DFT results

monoclinic gallium oxide, (Cl(O)–Zn(Ga)) defect complex, minimum-energy configuration at every charge state / HSE06 (remark: the supercell may bias an open shell's anisotropy; a charge isn't stable at this strain; not checked against measurements) / (+1/0) charge transition level above the VBM at -2% biaxial strain in the (001) plane 0.395 eV
3C-silicon carbide (F-43m, no. 216), N(i) center, total magnetic moment 1 μB for q = 0 and 0 μB for q = -1 / DD-r²SCAN (remark: a lower electronic state was found; the carrier changes its orbital on the way; such barriers missed their lab check, and real ones can be far lower) / classical barrier for electron capture at charge state 0 (configuration-coordinate diagram) 0.34 eV / Marcus barrier for conduction-band electron capture by the 0 charge state 0.15 eV / Marcus barrier for hole capture in charge state -1 0.57 eV
a single Cu adatom at an A step (with a square microfacet) of Zn(0001) / transition-state theory on PBEsol with r²SCAN+rVV10's prefactor (remark: the same calculation in r2SCAN+rVV10 missed its lab check on barriers; the adatom is metastable, as it's lower once it enters or rearranges the surface; only a scale, as the barrier is under 3 kT) / exchange rate per path for step descent at 25 °C 1.6e+12 s⁻¹ / exchange rate per path for step descent at 100 °C 1.7e+12 s⁻¹ / exchange rate per path for step descent at 250 °C 1.8e+12 s⁻¹ / exchange rate per path for step descent at 400 °C 1.8e+12 s⁻¹
gallium nitride, (B(Ga)–S(N)) defect complex, charge +1, Cs symmetry, local vibrational mode: the 7th highest of 8, mostly of atoms other than the defect's B, in a phonon gap / r²SCAN (remark: its lab check passed, but had no case like this) / harmonic vibrational frequency shift on substituting ¹⁰B for the defect's ¹¹B 0.5 cm⁻¹ / vibrational isotope shift Δν in the harmonic approximation with one S lying 2.09 Å from the defect's B changed from ³²S to ³⁴S -8.0 cm⁻¹
antipolar orthorhombic (Pbca) ZrO2 with Ho on 12.5% of the cation sites and compensating vacancies on 3.12% of the O sites, stress-free, one quasi-random Zr28Ho4O62 cell / HSE06 on r²SCAN+rVV10 geometries (remark: not checked against measurements; a more distorted form of the stress-free polar phase is lower; 4f levels left out) / top of the occupied states relative to that of the polar Pca2_1 phase, anion-aligned -0.07 eV / conduction-band-minimum shift from the polar Pca21 phase's value, anion-aligned 0.20 eV
a 2-atom Mg cluster on Al(111), lowest heaped or upright form / r²SCAN+rVV10 / minimum intra-cluster Mg-Mg bond length 3.05 angstrom / shortest distance to a surface Al atom 2.81 angstrom / Σm_Hirshfeld over the cluster atoms (spin only) 0.0 μB / binding energy of the cluster to the surface, relative to the free cluster in the same frozen geometry (positive if bound) 1.71 eV
solid Ti(C12H21Si)2(NH2) (C12H21Si has SMILES Cc1c(C)c([Si](C)(C)C)[c-](C)c1C), molecular crystal, SG P-1, 2 f.u./primitive cell / r²SCAN+rVV10//rev-vdW-DF2 (remark: the same calculation in rev-vdW-DF2 missed its lab check on differences between like compounds) / ΔE_sub (static, no vibrations) 157.7 kJ/mol / heat of sublimation at 298 K (approximated as static energy − 2RT) 152.7 kJ/mol
NH2 adsorbed on α-cristobalite SiO2(101) with 4.9 Si-H per nm², coverage 0.61 per nm², intact / r²SCAN+rVV10 (remark: at best metastable, as a reacted form is lower in r2SCAN+rVV10) / shortest adsorbate-surface H(ads)···O(surf) contact (non-bonded) 2.48 angstrom / largest-magnitude change in N-H bond length on adsorption (signed) 0.001 angstrom